gaseous SiMe2(NMe2)2 (name: bis(dimethylamino)dimethylsilane) was studied in G0W0@ωB97X-D3(BJ)//ωB97X-D3(BJ), where its negative of the energy of occupied level 1 relative to vacuum, counted from the highest, degenerate levels grouped equals 8.3 eV, its negative of the energy of occupied level 2 relative to vacuum, counted from the highest, degenerate levels grouped equals 11.0 eV, its negative of the energy of occupied level 3 relative to vacuum, counted from the highest, degenerate levels grouped equals 11.6 eV, its negative of the energy of occupied level 4 relative to vacuum, counted from the highest, degenerate levels grouped equals 12.1 eV, its negative of the energy of occupied level 5 relative to vacuum, counted from the highest, degenerate levels grouped equals 12.9 eV and its negative of the energy of occupied level 6 relative to vacuum, counted from the highest, degenerate levels grouped equals 13.6 eV.
the insertion reaction WF₆ + SiHCl → W(SiHClF)F₅ in the gas phase was studied in transition-state theory with Eckart tunneling on CCSD(T)//ωB97X-D3(BJ) (remark: the same calculation in ωB97M-V missed its lab check on rates; may be far slower at low pressure; its basis overbinds saddles with such heavy atoms, so the barrier is probably too low), where its log10 k at 100 °C (high-pressure limit, k in cm³ molecule⁻¹ s⁻¹) equals -18.3, its log10 k at 200 °C (high-pressure limit, k in cm³ molecule⁻¹ s⁻¹) equals -17.3, its log10 k at 300 °C (high-pressure limit, k in cm³ molecule⁻¹ s⁻¹) equals -16.6 and its log10 k at 400 °C (high-pressure limit, k in cm³ molecule⁻¹ s⁻¹) equals -16.1.
Within r2SCAN, Sᵢ migration in orthorhombic RhSi (Pnma) (kick-out of Si by S, highest saddle for diffusion along [010], S coordinated by 3 Si and 4 Rh, host Si atoms displaced from their lattice sites) is found to have a shortest sulfur-silicon distance of 2.16 angstrom, a shortest sulfur-rhodium distance of 2.27 angstrom, a S–vacancy distance (vacancy on the nearest ideal Si site) of 1.38 angstrom and a S hop length of 1.76 angstrom.
An ordered monolayer of the phosphonic acid C8H19O3P (R-PO(OH)2 → RPO3H* + ½ H2, R = octyl) on bare Pd(111) (3.81 molecules per nm², 1 per cell) was studied in rev-vdW-DF2 (remark: this kind of calculation missed its lab check; r2SCAN+rVV10's magnetism here may be an artefact; such tilts were far too large; without spin, though the layer may be magnetic), where its polar angle of the tail axis measured from the substrate normal equals 51 degrees.
Within rev-vdW-DF2//r2SCAN+rVV10, the reaction N-H* + SiH3(NiPr2) → N-SiH3* + HNiPr2 (first ligand exchange) on aminated monoclinic HfO2(001), with 3.8 bridging NH2 and 3.8 bridging OH per nm² (lateral cell size 1.06 nm²) (remark: r2SCAN+rVV10 missed its lab check on barriers; the path ends above the lowest product, and the step's own rise may be far lower) is found to have an overall energy barrier including desorption (largest rise from any state to a subsequent one) of 1.43 eV.
Within RPBE, P substituting for Sc at the coincidence interface of Al3Sc(111) with N-terminated TiN(111) (one solute atom per 0.87 nm², matched at 1:4 surface cells, rotated by 0°, TiN strained by -3.4% and -3.4%) (remark: not checked against measurements; an idealized interface, with no sites tried inside the TiN) is found to have an energy of the solute at its most stable segregation site minus that on a substitutional site in bulk Al₃Sc of -0.65 eV.
Within r2SCAN+rVV10, CH₄ on GaN(101̄0) with full NH₂ coverage of the top Ga atoms and full H coverage of the top N atoms (one per atom) (non-dissociative adsorption, θ = 1.01 nm⁻²) is found to have a shortest intermolecular-type (nonbonded) H···H distance, adsorbed species to surface of 2.44 angstrom and a largest C-H bond length change, adsorbed minus free molecule of 0.003 angstrom.
Within HISS, Zr on Si's site next to a vacancy of Si in alpha-quartz SiO2 (P3221) (net spin 1 μB at charge -1 and 0 μB at charge -2) (remark: the same atoms are lower as another defect; it has rearranged away from the named sites; from an extrapolated curve; such barriers missed their lab check, and real ones can be far lower) is found to have a classical hole-capture energy barrier from the crossing of the configuration-coordinate curves, initial charge -2 of 1.98 eV.
Within r2SCAN+rVV10, the band of the bend of NH bonded to two Si (the highest in wavenumber of 3 such; one mode per cell) at the reacting site after the step N-H* + HfI4 → N-HfI3* + HI on (0001) face of beta-Si₃N₄ carrying 6.0 NH₂ sites and 6.0 NH sites per nm² (A_cell = 1.5 nm²) (remark: not checked against measurements; the product may have lower forms) is found to have a surface-normal component of the infrared intensity per cell of 0.0 km/mol.
the gas-phase dissociative electron attachment e⁻ + TiH(vinyl)3 → Ti(vinyl)3⁻ (rearranged) + H was studied in CCSD(T)//ωB97X-D3(BJ) (remark: not checked against measurements; some of this molecule's thresholds have a large triples correction; a ground state's spin is unsure), where its thermochemical threshold E_th(0 K) equals 2.15 eV.
cleavage of the Si–O bond in Si(CH₃)(OH)₂-OSiH₃, a molecular model of low-k organosilicate glass, by aqueous H₃PO₄ (4 additional explicit water molecules, 1 M etchant, associative mechanism) was studied in ωB97M-V/C-PCM//B3LYP-D4 (remark: this method missed its lab check; the change with temperature is unreliable), where its base-10 logarithm of the per-bond Eyring rate in s⁻¹ at 80 °C and an etchant concentration of 1 mol L⁻¹ equals -1.5 and its base-10 logarithm of the per-bond Eyring rate in s⁻¹ at 160 °C and an etchant concentration of 1 mol L⁻¹ equals -0.9.
the N₂O* → NO* + N* step on the (0001) facet of Ru precovered with 1.3 COD per nm² (1.59 nm² cell, cod: 1,5-cyclooctadiene) was studied in optB88-vdW//rev-vdW-DF2 (remark: the same calculation in rev-vdW-DF2 missed its lab check on clean surfaces' barriers; the clean surface's value is doubtful; the clean surface's cell may differ in width), where its coverage-induced shift of the transition-state energy from its clean-surface value, both relative to the gas phase equals -0.17 eV.